Computed values

In-Ga-Zn oxide (amorphous, 3:1:1 metal atomic ratio), O atom (bonded to 3 In and 1 Ga; 3.48 Å from the defect) at interstitial H (charge -1; as a hydroxyl; nearest metals Ga at 2.4 Å, Zn at 2.5 Å, In at 2.6 Å, In at 2.8 Å and In at 2.9 Å) by HSE06 on r2SCAN geometries (remark: such values missed their lab check; a learned potential made the glass; it may ionize in a larger cell; metals trap two of the electrons, and in HSE06 such forms are almost never as stable as charge +1; includes a lasting rearrangement of the glass; the sign means little, as η is near 1) -> quadrupole coupling C_Q of ¹⁷O -1.70 MHz
zinc blende ZnO with Na on 4.17% of the cation sites and Ga on 4.17% of the cation sites, stress-free, one quasi-random Zn44Na2Ga2O48 cell by r2SCAN+rVV10 -> effective coordination number of Zn 4.0, mean bond length of Zn 1.965 Å, effective coordination number of Ga 4.0, mean bond length of Ga 1.862 Å, effective coordination number of Na 4.0, mean bond length of Na 2.177 Å
InP (F-43m, No. 216), Cd_In substitutional defect at a 90° Shockley partial with P core, Burgers vector 1/6⟨112⟩, line along ⟨110⟩, glide plane (111), core structure: glide set, with the double-period reconstruction, one defect per 16.7 Å of line by HSE06 on r2SCAN geometries (remark: the same calculation in r2SCAN missed its lab check in Si; includes the potential of a charged line, which depends on the cell) -> binding energy to the dislocation (positive if they attract, charge -1) 0.62 eV
reaction Ir(hfac)(CO)2* → Ir(CO)2* + hfac* on Ir(211) precovered with 7.7 CO per nm², 1.82 nm² cell, hfac: hexafluoroacetylacetonate by optB88-vdW//rev-vdW-DF2 (remark: the same calculation in rev-vdW-DF2 missed its lab check on clean surfaces' barriers; only an estimate, as no saddle converged) -> energy of the transition state relative to the gas-phase reactant -1.02 eV, energy of the transition state less that on the clean surface, both relative to the gas 2.85 eV
amorphous In-Zn-O with In:Zn = 5:1, O atom (bonded to 4 In; 1.80 Å from the defect) at an O vacancy holding one H (charge -1; as H on metal; the missing O was bonded to 3 In; nearest metals In at 1.8 Å, In at 2.1 Å, In at 2.4 Å, In at 3.4 Å and In at 3.6 Å) by HSE06 on r2SCAN geometries (remark: such values missed their lab check; a learned potential made the glass; it may ionize in a larger cell; metals trap two of the electrons, and in HSE06 such forms are almost never as stable as charge +1; the sign means little, as η is near 1) -> quadrupole coupling C_Q of ¹⁷O -3.43 MHz
Mo (Im-3m, No. 229), H occupying an interstitial site at a ⟨100⟩ dislocation of edge character, b = ⟨100⟩, line direction ⟨011⟩, slip plane (011), defect spacing of 8.9 Å along the line by PBEsol (remark: the same calculation in r2SCAN missed its lab check in other metals) -> binding energy to the dislocation (positive if they attract) 1.14 eV
the reaction Hf(N(CH3)2)(NH3)(Cp)* → Hf(HN(CH3)2)(NH2)(Cp)* on Hf/N-terminated HfN(100) by r2SCAN+rVV10//rev-vdW-DF2 (remark: this method puts whole depositions too far uphill) -> reaction energy (each species adsorbed separately) -0.12 eV
Au adatom on freestanding 1H-MoS2 (monolayer, ε = 6% biaxial tension) with one S vacancy on each side, nearest to each other by r2SCAN+rVV10 (remark: not checked against measurements; leaving the opening costs more) -> barrier to pass through the sheet from where it lands 0.10 eV
6-atom Re cluster on the bare GaN(10-10) surface, minimum-energy configuration found, non-reacted with the surface by r2SCAN+rVV10 (remark: this method missed its lab check; a larger cell may hold a lower, longer shape; rests on an intact structure that is metastable against reacting with the surface; the flat form isn't level) -> binding energy per atom against isolated adatoms (positive if bound) 2.28 eV, energy to detach one atom as an isolated adatom 3.65 eV, energy per atom relative to the bulk metal 2.42 eV, binding energy per atom against free atoms (positive if bound) 5.54 eV, energy to split into adsorbed clusters of 4 and 2 atoms 4.00 eV, energy to split into adsorbed clusters of 3 and 3 atoms 4.71 eV
HCOOH on the bare (111) surface of bixbyite In2O3, molecularly adsorbed at 0.56 per nm² by r2SCAN+rVV10 (remark: at best metastable, as a reacted form is lower in r2SCAN+rVV10; a bond of the surface opens) -> deformation energy of the surface 3.50 eV, deformation energy of the adsorbate 3.42 eV, interaction energy of the deformed adsorbate and surface -8.07 eV, nonlocal dispersion term of the adsorption energy -0.24 eV, zero-point energy change on adsorption 0.07 eV, highest harmonic wavenumber of the adsorbate 3782 cm-1
AlOs (Pm-3m, No. 221), free-standing wire, 0.81 nm across and running along [111],, wire stoichiometry Al10Os10, 20 atoms in the 1D unit cell by RPBE on rescaled r2SCAN geometries (remark: partly reconstructed from the ideal cut; functionals differ widely on its moments) -> density of states at the Fermi level 0.634 states/(eV atom)
CMo2 (Pbcn, No. 60), Ag-for-C substitution (Ag_C) by PBEsol on r2SCAN geometries (remark: not checked against measurements) -> solution energy (against bulk Ag and diamond) 7.45 eV
V_O defect in amorphous In-Ga-Sn oxide, In/Ga/Sn = 4/1/1, mean value over the sites by DD-PBE0 (remark: a learned potential made the glass; not checked against measurements; only 6 of 24 sites gave a value; in r2SCAN it would probably ionise first at most sites; a larger cell would probably lower r2SCAN's barrier at some sites) -> lowest single-hop barrier (charge 0, the vacancy moves) 1.73 eV
O vacancy with added F near the Al2O3/Ga-terminated GaAs(001) interface, 0.1 Å into the amorphous Al2O3 from interface 1, the upper cation-terminated (001) face of GaAs against Al2O3 by HISS (remark: one site in one model; not checked against measurements) -> binding energy (positive if bound) relative to a free F atom (charge -1 before and after) 6.38 eV
bare NiSi(010), in the setting Pnma, whose b is the shortest axis, Ru atom (bonded to H and 6 C, and to 2 Si and Ni of the surface) of intact adsorbed Ru(EtCp)2, coverage 0.44 per nm² by r2SCAN ΔSCF on r2SCAN+rVV10 geometries (remark: not checked against measurements; the thin slab distorts; the surface is metastable, as it has a lower form; partly dissociated, with a bond stretched by over 18%; less sure for a transition metal in a compound) -> core-level Ru 3d5/2 binding-energy shift (relative to Ru bonded to 10 C in gaseous Ru(EtCp)2, after adding the adsorbate-free surface's work function) -0.71 eV, initial-state part of the Ru 3d5/2 shift (relative to Ru bonded to 10 C in gaseous Ru(EtCp)2, after adding the adsorbate-free surface's work function) 1.94 eV, final-state (screening) part of the Ru 3d5/2 shift (relative to Ru bonded to 10 C in gaseous Ru(EtCp)2, after adding the adsorbate-free surface's work function) -2.65 eV
adsorbate-free Al(111), band of the skeletal bend at N bonded to Al, two C and Hf (mixed with the Hf-N stretch of N bonded to Al, two C and Hf; Al-N stretch of N bonded to Al, two C and Hf; the lower in wavenumber of 2 such; one mode per cell) at the reacting site after the step Hf(NMe2)4 → Hf(NMe2)3* + NMe2*, simulation cell of 1.1 nm² by r2SCAN+rVV10 (remark: such values missed their lab check in r2SCAN+rVV10; the product may have lower forms) -> harmonic wavenumber 428 cm-1, harmonic wavenumber with D in place of H 391 cm-1